Within RPBE, Ir self-diffusion along the coincidence interface of Ir(111) with bcc Ta(110) (6:5 interface supercell, azimuthal rotation 19.5°, misfit strain of 0.8% and -1.3% taken up by Ta) (remark: the same calculation in r2SCAN missed its lab check; an idealized interface; metastable, as the host can rebuild around the defect) is found to have a migration activation energy of Ir monovacancies along [-101] of 1.36 eV and a migration activation energy of Ir monovacancies along [1-21] of 1.41 eV. the aqueous cleavage of the Ta-O bond of TaO(OH)2-OTaO(OH)2 (a cluster model of Ta2O5) by H3PO4 (no further explicit waters, etchant at 1 mol/L, a path on which the metal first binds the new group) was studied in ωB97M-V/C-PCM//B3LYP-D4 (remark: this method missed its lab check; the metal has fewer neighbors than in many solids, so may react far more easily than its film; the metal may hold too few waters; ωB97M-V's barriers on metals are below measured ones; forms with a further bridge, which can be much lower, were left out), where its effective activation Gibbs energy at 25 °C (maximum rise above the lowest preceding minimum, reactants included) equals 88.5 kJ/mol and its common logarithm of the transition-state theory (TST) rate per bond per second in 1 molar etchant at 25 °C equals -2.7. Within r2SCAN, the Ca–H complex (Ca_La–H_i) in rhombohedral LaAlO3 (minimum-energy configuration at every charge state) (remark: rough, as the host's stress is far from linear; not checked against measurements) is found to have an algebraically smallest eigenvalue of Pij, the elastic dipole tensor, in the 0 charge state (positive if the crystal expands) of -2.6 eV, a P2 (q = 0), elastic dipole tensor eigenvalue with P1 ≤ P2 ≤ P3 (positive for expansion) of 2.7 eV and a highest principal component of the elastic dipole tensor, P_max (charge state 0, positive for expansion of the host) of 3.1 eV. Within DD-r2SCAN, the N–vacancy complex (NO–VO) in bixbyite In2O3 (space group No. 206) (overall spin moment 1 μB when the defect charge is +2, 0 μB when it is +1, metastable arrangement when it is +1) (remark: one charge is never the lowest (negative U)) is found to have a generalised configuration coordinate offset ΔQ between the +2 and +1 charge states of 3.37 amu^½ Å and a maximum ionic displacement between the +2 and +1 charge states of 0.36 Å.